BLYP predicts that Hf2VCN2 (Cm) (remark: doubtful: it includes the strain energy of another functional's geometry) has an energy of formation of -1.00 eV per atom.